Relaxed structures from a DFT study of P on C's site at the Si core of the 90° Shockley partial in SiC (F-43m)

They can include metastable forms and reference structures, such as a clean host or a free molecule. Learned potentials proposed many of the starting structures, and made any amorphous part.

The defect in the dipole's cell (C287PSi288, net moment 1 μB), relaxed in r2SCAN:
576
Lattice="15.0888 -15.1411 0.0158 16.9147 15.1411 -0.0209 0 0 12.3218" pbc="T T T"
Si 13.835 -9.781 0.009
C 8.441 -7.896 0.015
Si 15.607 -7.253 0.005
C 15.646 -5.364 0.005
C 20.926 -5.379 0.006
Si 22.698 -4.785 0.022
Si 17.434 -4.73 0.003
C 22.753 -2.9 0.024
C 27.843 -2.919 0.008
C 17.546 -2.842 0
Si 2.861 -2.193 0.01
C 2.61 -0.306 0.03
C 14.314 -0.307 0.003
Si 0.803 0.322 0.003
Si 6.022 0.388 0.001
C 16.287 2.217 -0.002
C 27.266 2.153 0.005
Si 18.087 2.845 -0.005
Si 29.042 2.824 -0.007
Si 12.829 2.9 -0.001
C 18.156 4.736 0.001
C 23.548 4.677 0.029
C 12.867 4.765 0.005
Si 25.349 5.317 0.003
Si 14.632 5.378 0.003
Si 19.951 5.353 0.005
C 9.338 7.242 -0.003
C 14.635 7.255 0.006
C 19.965 7.253 0.002
Si 11.103 7.851 0.019
Si 16.399 7.887 0
Si 21.751 7.881 0.006
C 11.08 9.713 0.048
C 16.36 9.774 -0.004
C 21.725 9.788 -0.004
Si 12.825 10.353 0.006
Si 18.123 10.408 -0.007
C 18.023 12.298 -0.014
Si 14.467 12.905 -0.017
Si 10.922 0.497 0.138
Si 23.542 2.751 0.065
Si 24.522 -2.325 0.171
C 25.057 -0.502 0.606
Si 8.809 0.497 1.159
C 26.59 -0.497 1.317
P 9.436 -2.702 1.42
C 13.05 -12.939 1.546
Si 14.81 -12.296 1.549
C 14.736 -10.407 1.548
C 20.027 -10.361 1.529
Si 16.503 -9.769 1.547
C 11.131 -7.901 1.547
C 16.489 -7.884 1.545
C 21.773 -7.879 1.537
Si 12.931 -7.261 1.548
Si 23.544 -7.292 1.55
Si 18.259 -7.246 1.543
C 12.97 -5.356 1.549
C 18.291 -5.366 1.544
C 7.521 -5.34 1.548
Si 9.36 -4.901 1.512
Si 14.781 -4.728 1.546
Si 20.066 -4.749 1.546
C 20.152 -2.867 1.54
C 14.898 -2.835 1.549
Si 16.713 -2.199 1.541
Si 11.602 -2.072 1.54
C 22.175 -0.382 1.49
C 16.949 -0.314 1.527
Si 18.77 0.314 1.498
Si 30.17 0.309 1.511
C 3.256 2.232 1.531
C 13.664 2.238 1.542
C 18.966 2.201 1.529
C 8.446 2.313 1.459
Si 20.796 2.802 1.534
Si 4.975 2.913 1.514
Si 10.2 2.947 1.524
Si 15.441 2.86 1.541
C 15.501 4.744 1.543
C 20.845 4.706 1.543
C 26.243 4.658 1.539
C 10.218 4.794 1.538
Si 6.694 5.407 1.506
Si 11.99 5.381 1.545
Si 17.28 5.371 1.541
C 22.655 7.236 1.55
C 17.291 7.262 1.541
Si 13.747 7.872 1.547
Si 19.07 7.89 1.541
C 13.712 9.748 1.549
C 19.038 9.788 1.536
Si 15.459 10.393 1.537
Si 20.815 10.43 1.536
C 15.367 12.279 1.524
Si 17.102 12.93 1.524
C 16.884 14.82 1.518
Si 11.131 -9.817 1.551
Si 7.526 -7.273 1.559
C 23.54 -5.445 1.559
Si 25.29 -4.839 1.625
C 3.816 -2.811 1.556
Si 21.925 -2.271 1.554
Si 26.963 -2.332 1.555
Si 5.588 -2.131 1.567
C 5.335 -0.247 1.607
C 11.807 -0.244 1.599
Si 3.471 0.349 1.562
Si 13.55 0.361 1.565
Si 26.266 2.72 1.552
Si 22.648 5.315 1.568
C 11.987 7.242 1.557
C 25.262 -2.997 1.715
C 24.384 2.104 1.657
Si 23.921 0.23 1.869
C 9.085 -0.254 2.913
C 29.276 -0.339 3.01
Si 21.343 0.269 3.02
Si 27.399 0.261 2.963
Si 7.575 2.954 3.01
C 7.578 4.805 3.039
C 15.712 -12.926 3.088
Si 17.459 -12.283 3.091
C 12.05 -10.429 3.09
C 17.392 -10.4 3.086
Si 13.832 -9.785 3.087
Si 19.146 -9.755 3.08
C 8.44 -7.897 3.098
C 13.822 -7.89 3.087
C 19.129 -7.885 3.082
Si 10.245 -7.27 3.098
Si 15.607 -7.255 3.085
Si 20.892 -7.27 3.079
C 15.647 -5.366 3.086
C 20.902 -5.414 3.085
C 10.269 -5.344 3.093
Si 22.668 -4.844 3.092
Si 6.642 -4.653 3.104
Si 12.097 -4.714 3.089
Si 17.434 -4.731 3.084
C 22.677 -3.019 3.09
C 27.846 -2.906 3.102
C 12.221 -2.807 3.124
C 17.543 -2.845 3.082
C 6.601 -2.668 3.118
Si 2.856 -2.196 3.091
Si 14.08 -2.186 3.109
Si 19.331 -2.22 3.078
C 2.619 -0.305 3.086
C 14.323 -0.303 3.117
C 19.553 -0.333 3.057
Si 0.816 0.324 3.07
Si 16.126 0.328 3.09
Si 10.877 0.36 3.103
C 11.016 2.244 3.062
C 16.295 2.216 3.079
C 21.661 2.156 3.097
C 27.242 2.159 3.065
C 5.818 2.357 3.065
Si 18.094 2.843 3.075
Si 29.03 2.813 3.061
Si 12.797 2.86 3.078
C 12.848 4.739 3.084
C 18.162 4.737 3.079
C 23.545 4.676 3.13
Si 25.35 5.314 3.088
Si 9.342 5.402 3.073
Si 14.622 5.365 3.083
Si 19.957 5.356 3.083
C 14.629 7.246 3.086
C 9.337 7.253 3.082
C 19.975 7.264 3.081
Si 11.106 7.847 3.102
Si 16.396 7.882 3.081
Si 21.766 7.897 3.087
C 11.089 9.698 3.13
C 16.358 9.77 3.077
C 21.757 9.827 3.077
Si 12.825 10.356 3.095
Si 18.12 10.405 3.074
C 18.019 12.295 3.065
Si 14.461 12.914 3.056
Si 8.471 -2.034 3.217
Si 6.006 0.509 3.216
Si 23.531 2.752 3.186
Si 24.357 -2.349 3.268
C 23.848 -0.516 3.731
Si 8.099 0.544 4.265
C 22.309 -0.501 4.405
C 26.733 -0.384 4.548
C 13.036 -12.942 4.622
Si 14.804 -12.301 4.627
C 14.732 -10.411 4.628
C 20.026 -10.36 4.628
Si 11.15 -9.795 4.634
Si 16.5 -9.772 4.626
C 11.144 -7.89 4.633
C 16.486 -7.887 4.626
C 21.775 -7.878 4.62
Si 12.938 -7.254 4.627
Si 18.256 -7.251 4.622
Si 23.545 -7.282 4.637
Si 7.541 -7.242 4.64
C 12.974 -5.356 4.626
C 18.286 -5.373 4.624
C 23.543 -5.428 4.645
C 7.547 -5.305 4.636
Si 20.06 -4.763 4.623
Si 9.359 -4.674 4.633
Si 14.782 -4.731 4.628
C 20.139 -2.89 4.622
C 3.789 -2.833 4.63
C 14.91 -2.843 4.637
Si 21.908 -2.327 4.612
Si 26.957 -2.275 4.632
Si 16.717 -2.2 4.627
Si 5.54 -2.142 4.649
C 16.952 -0.316 4.625
Si 3.41 0.339 4.646
Si 13.454 0.345 4.649
Si 18.751 0.318 4.606
Si 30.149 0.306 4.57
C 3.25 2.232 4.62
C 13.642 2.225 4.621
C 18.955 2.208 4.618
C 8.435 2.341 4.553
Si 15.431 2.849 4.618
Si 20.778 2.819 4.622
Si 26.337 2.8 4.638
Si 4.974 2.915 4.618
Si 10.197 2.91 4.601
C 15.496 4.737 4.622
C 20.841 4.721 4.628
C 26.279 4.704 4.624
C 10.216 4.772 4.609
Si 22.647 5.336 4.65
Si 6.696 5.405 4.592
Si 11.986 5.373 4.627
Si 17.277 5.365 4.62
C 11.986 7.237 4.639
C 17.289 7.256 4.621
C 22.663 7.257 4.631
Si 13.747 7.866 4.628
Si 19.067 7.884 4.621
C 13.714 9.741 4.628
C 19.033 9.779 4.614
Si 15.459 10.395 4.616
Si 20.807 10.419 4.617
C 15.365 12.284 4.602
Si 17.103 12.931 4.602
C 16.885 14.823 4.582
Si 25.299 -4.827 4.684
C 25.277 -2.976 4.74
C 9.401 -2.737 4.669
Si 11.311 -2.144 4.663
C 5.155 -0.279 4.681
C 11.586 -0.265 4.697
C 24.556 2.138 4.742
Si 24.988 0.256 4.955
C 7.82 -0.279 5.965
Si 21.517 0.26 6.05
Si 8.316 -2.136 6.131
C 19.642 -0.336 6.104
C 29.358 -0.343 6.125
Si 27.565 0.26 6.082
C 21.693 2.159 6.139
C 5.871 2.262 6.143
Si 7.583 2.947 6.104
C 7.575 4.798 6.128
Si 9.343 5.391 6.148
C 18.021 12.297 6.147
Si 14.466 12.905 6.143
C 15.705 -12.927 6.169
Si 17.452 -12.282 6.17
C 12.055 -10.422 6.173
C 17.392 -10.396 6.166
Si 13.835 -9.781 6.171
Si 19.144 -9.737 6.16
C 8.443 -7.884 6.179
C 13.823 -7.885 6.169
C 19.134 -7.866 6.162
Si 15.608 -7.254 6.167
Si 10.241 -7.248 6.168
Si 20.903 -7.25 6.16
C 15.647 -5.365 6.168
C 20.926 -5.379 6.166
C 10.273 -5.332 6.153
Si 22.699 -4.785 6.183
Si 6.595 -4.696 6.177
Si 12.094 -4.716 6.164
Si 17.434 -4.731 6.166
C 22.754 -2.9 6.185
C 27.842 -2.919 6.168
C 6.517 -2.801 6.174
C 12.202 -2.825 6.165
C 17.548 -2.844 6.166
Si 2.859 -2.195 6.175
Si 14.046 -2.196 6.168
Si 19.343 -2.217 6.155
C 2.607 -0.307 6.191
C 14.302 -0.313 6.166
Si 0.803 0.322 6.163
Si 16.103 0.326 6.154
Si 6.043 0.368 6.177
C 16.283 2.214 6.16
C 27.266 2.154 6.167
C 11.074 2.347 6.154
Si 18.085 2.844 6.156
Si 23.543 2.754 6.227
Si 29.042 2.824 6.155
Si 12.829 2.9 6.162
C 18.156 4.736 6.162
C 23.55 4.681 6.19
C 12.868 4.765 6.167
Si 25.351 5.326 6.166
Si 14.632 5.377 6.164
Si 19.951 5.354 6.166
C 9.338 7.244 6.158
C 14.635 7.255 6.167
C 19.966 7.254 6.164
Si 11.103 7.852 6.181
Si 16.399 7.886 6.161
Si 21.754 7.886 6.169
C 11.08 9.714 6.208
C 16.36 9.773 6.157
C 21.728 9.79 6.158
Si 12.825 10.353 6.167
Si 18.122 10.408 6.154
Si 24.523 -2.325 6.331
Si 10.92 0.501 6.301
C 25.058 -0.501 6.767
Si 8.818 0.514 7.322
C 26.59 -0.496 7.477
C 9.413 -2.737 7.612
C 8.447 2.325 7.625
C 13.051 -12.94 7.707
Si 14.81 -12.296 7.71
C 14.737 -10.408 7.708
C 20.026 -10.361 7.689
Si 11.131 -9.81 7.712
Si 16.503 -9.77 7.707
C 11.131 -7.891 7.708
C 16.49 -7.885 7.706
C 21.773 -7.876 7.698
Si 12.93 -7.255 7.709
Si 23.544 -7.291 7.711
Si 7.543 -7.234 7.72
Si 18.26 -7.247 7.703
C 12.967 -5.354 7.709
C 18.293 -5.368 7.704
C 23.541 -5.444 7.72
C 7.548 -5.298 7.71
Si 9.367 -4.667 7.672
Si 14.775 -4.729 7.707
Si 20.067 -4.75 7.706
C 20.155 -2.868 7.701
C 3.814 -2.812 7.716
C 14.886 -2.838 7.71
Si 21.927 -2.271 7.715
Si 26.963 -2.332 7.716
Si 16.704 -2.201 7.702
Si 5.596 -2.141 7.729
Si 11.348 -2.148 7.689
C 22.176 -0.381 7.651
C 16.944 -0.316 7.688
Si 3.469 0.347 7.721
Si 13.51 0.331 7.722
Si 18.767 0.314 7.659
Si 30.169 0.308 7.671
C 3.255 2.232 7.691
C 13.652 2.221 7.703
C 18.965 2.202 7.69
Si 26.267 2.723 7.713
Si 20.797 2.805 7.695
Si 4.975 2.912 7.673
Si 15.431 2.851 7.702
Si 10.202 2.951 7.686
C 15.498 4.738 7.704
C 20.848 4.711 7.704
C 26.244 4.663 7.7
C 10.219 4.798 7.699
Si 22.654 5.327 7.729
Si 6.692 5.411 7.667
Si 11.991 5.381 7.706
Si 17.277 5.368 7.702
C 11.988 7.243 7.718
C 17.29 7.26 7.702
C 22.667 7.252 7.711
Si 13.747 7.872 7.708
Si 19.07 7.89 7.702
C 13.711 9.748 7.71
C 19.037 9.787 7.697
Si 15.458 10.393 7.698
Si 20.815 10.431 7.697
C 15.364 12.278 7.684
Si 17.098 12.929 7.683
C 16.881 14.82 7.678
Si 25.29 -4.839 7.786
C 5.324 -0.254 7.769
C 11.762 -0.296 7.753
C 24.385 2.106 7.818
C 25.263 -2.996 7.876
Si 23.922 0.231 8.03
C 9.095 -0.27 9.049
Si 27.399 0.261 9.124
C 15.71 -12.926 9.248
C 12.052 -10.431 9.246
C 17.392 -10.4 9.246
Si 13.833 -9.785 9.247
Si 19.145 -9.754 9.24
C 13.824 -7.89 9.245
C 19.129 -7.884 9.243
Si 15.608 -7.256 9.245
Si 20.892 -7.269 9.241
Si 10.238 -7.239 9.243
C 15.647 -5.367 9.244
C 20.902 -5.413 9.246
C 10.258 -5.308 9.232
Si 12.084 -4.706 9.248
Si 17.434 -4.732 9.243
C 17.545 -2.847 9.238
Si 2.847 -2.197 9.243
Si 19.332 -2.22 9.237
Si 8.603 -2.099 9.156
C 2.612 -0.305 9.243
C 19.553 -0.333 9.217
C 29.275 -0.339 9.171
Si 0.813 0.324 9.229
Si 16.114 0.325 9.247
Si 21.344 0.27 9.18
C 11.017 2.241 9.221
C 16.29 2.213 9.24
C 27.242 2.159 9.225
C 5.815 2.362 9.224
Si 18.091 2.842 9.235
Si 29.031 2.813 9.22
Si 12.795 2.856 9.237
Si 7.572 2.963 9.168
C 12.848 4.736 9.245
C 18.161 4.737 9.24
C 7.576 4.811 9.2
Si 25.351 5.322 9.247
Si 9.342 5.403 9.234
Si 14.621 5.363 9.243
Si 19.958 5.357 9.244
C 14.628 7.244 9.246
C 9.337 7.254 9.243
C 19.976 7.265 9.241
Si 16.395 7.881 9.242
Si 21.769 7.902 9.246
C 16.356 9.769 9.238
C 21.758 9.83 9.237
Si 18.118 10.405 9.234
C 18.013 12.294 9.223
Si 14.46 12.914 9.217
Si 17.458 -12.282 9.25
C 8.442 -7.887 9.257
Si 22.668 -4.844 9.253
Si 6.646 -4.639 9.252
C 22.678 -3.019 9.251
C 27.845 -2.906 9.264
C 12.169 -2.807 9.259
C 6.634 -2.666 9.251
Si 14.038 -2.189 9.25
C 14.306 -0.308 9.273
Si 10.873 0.353 9.252
C 21.662 2.158 9.257
Si 23.532 2.755 9.347
C 23.547 4.68 9.29
Si 11.106 7.847 9.263
C 11.089 9.699 9.291
Si 12.824 10.356 9.256
Si 24.357 -2.349 9.429
Si 5.999 0.512 9.362
C 23.848 -0.516 9.892
Si 8.095 0.544 10.375
C 22.309 -0.501 10.565
C 9.391 -2.736 10.747
C 26.734 -0.384 10.709
Si 30.148 0.306 10.731
C 8.435 2.338 10.7
C 16.884 14.823 10.744
C 13.036 -12.942 10.782
Si 14.804 -12.301 10.787
C 14.732 -10.411 10.789
C 20.025 -10.356 10.789
Si 11.151 -9.797 10.785
Si 16.5 -9.772 10.787
C 11.146 -7.894 10.773
C 16.486 -7.887 10.786
C 21.775 -7.876 10.782
Si 12.938 -7.254 10.783
Si 18.256 -7.251 10.783
Si 23.545 -7.281 10.799
Si 7.541 -7.243 10.797
C 12.975 -5.356 10.781
C 18.287 -5.373 10.785
C 23.543 -5.428 10.806
C 7.545 -5.305 10.793
Si 20.06 -4.763 10.784
Si 25.299 -4.827 10.845
Si 9.357 -4.676 10.775
Si 14.783 -4.73 10.783
C 20.139 -2.89 10.781
C 3.78 -2.833 10.776
C 14.91 -2.843 10.774
Si 21.908 -2.327 10.773
Si 26.958 -2.275 10.793
Si 16.716 -2.201 10.776
Si 5.525 -2.14 10.766
Si 11.311 -2.144 10.81
C 5.147 -0.274 10.83
C 16.951 -0.316 10.78
Si 3.403 0.342 10.8
Si 13.453 0.345 10.807
Si 18.75 0.318 10.763
C 3.247 2.233 10.78
C 13.641 2.224 10.782
C 18.954 2.207 10.778
Si 15.43 2.849 10.779
Si 20.778 2.819 10.782
Si 26.337 2.8 10.797
Si 4.969 2.921 10.775
Si 10.196 2.907 10.757
C 15.495 4.736 10.783
C 20.841 4.72 10.788
C 26.279 4.703 10.781
C 10.216 4.77 10.77
Si 22.647 5.336 10.81
Si 6.695 5.406 10.753
Si 11.985 5.371 10.787
Si 17.277 5.365 10.78
C 11.986 7.236 10.799
C 17.288 7.256 10.781
C 22.663 7.257 10.792
Si 13.747 7.866 10.788
Si 19.067 7.884 10.781
C 13.714 9.74 10.789
C 19.031 9.779 10.774
Si 15.459 10.394 10.777
Si 20.805 10.418 10.772
C 15.365 12.284 10.763
Si 17.102 12.931 10.762
C 25.277 -2.976 10.901
C 11.584 -0.266 10.857
C 24.556 2.138 10.903
Si 24.988 0.256 11.115
Si 8.166 -2.053 12.05
C 7.791 -0.23 12.08
Si 21.516 0.259 12.21
Si 27.565 0.259 12.243
C 15.705 -12.927 12.33
Si 17.452 -12.281 12.331
C 12.054 -10.422 12.331
C 17.391 -10.395 12.328
Si 19.143 -9.737 12.322
C 13.822 -7.886 12.328
C 19.134 -7.866 12.324
Si 10.25 -7.284 12.309
Si 20.903 -7.25 12.322
C 10.285 -5.377 12.288
Si 6.589 -4.706 12.323
Si 12.108 -4.724 12.323
C 6.47 -2.803 12.303
C 12.251 -2.823 12.303
Si 14.086 -2.194 12.309
Si 19.342 -2.217 12.314
C 19.642 -0.336 12.263
C 29.359 -0.342 12.287
Si 16.112 0.329 12.311
C 21.692 2.157 12.299
C 5.864 2.271 12.3
C 11.071 2.342 12.315
Si 7.584 2.94 12.258
C 7.576 4.793 12.288
Si 9.343 5.389 12.308
